Computed values

With PBEsol, we obtain for MgLa₂ZrO₆ (No. 148) a lowest zone-center optical phonon frequency (negative if imaginary) of -57.03 1/cm, an onset energy of strong light absorption (abs. coeff. 10/μm) of 4.673 eV, a spectral reflectance at 589 nm of 15.82 %, a real part of the complex refractive index at 589 nm of 2.321, an optical constant k at λ = 589 nm of 0.000 and a real part of the complex refractive index at 193 nm of 2.484.